First-principles data

| Compound | Space group | Case | Theory | MLIP-BTE ⟨κ_lat⟩ at 300 K [W m-1 K-1] | Largest principal value of the lattice thermal conductivity tensor at 300 K (machine learning interatomic potential, phonon BTE) [W m-1 K-1] | Lattice thermal conductivity along the least conductive direction at 300 K (BTE, machine-learned potential) [W m-1 K-1] | Ratio of κ_L along the most conductive direction to that along the least conductive at 300 K (Boltzmann transport, ML interatomic potential) | Mean phonon thermal conductivity κ_ph at 300 K for isotopically pure material (Boltzmann transport, machine-learned force field) [W m-1 K-1] | MLIP-BTE average phonon linewidth normalized by frequency at 300 K [%] |
|---|---|---|---|---|---|---|---|---|---|
| La3Th9Sb13Te3 | #146 | temperature: 300 | Boltzmann equation in PET-MAD, on a structure that the potential relaxed and DFT didn't | 1.30 | 1.40 | 1.25 | 1.12 | 1.30 | 1.01 |